Computed values

Q: What does r2SCAN+rVV10 give for a vacuum-separated Hf0.5Zr0.5O2 (-111) slab containing 3 cation layers and constructed from the monoclinic structure (space group P21/c) (alternately stacked Hf and Zr planes, 2 F replacing one O at a coverage of 4 substitution(s) per 44 Å² cell on each face) (remark: not checked against measurements)?
A: The average bond length d_avg of O coordinated to 3 metal atoms at the surface with higher E_vac is 2.06 Å, the mean atoms-in-molecules (AIM) charge per O atom bonded to 3 cations at the face whose vacuum level lies higher is -1.25 e, the average bond length d_avg of O coordinated to 4 metal atoms at the surface with higher E_vac is 2.20 Å and the mean atoms-in-molecules (AIM) charge per O atom bonded to 4 cations at the face whose vacuum level lies higher is -1.32 e.